crystal; symmetry; theory; calculated VBM–CBM gap [eV]; expt.
LuYAl2O6; Fm-3m; PBEsol; 2.9; -
SiC; R-3m; HSE03; 0.9; SiC (4H): band gap = 3.2 eV (approximate value)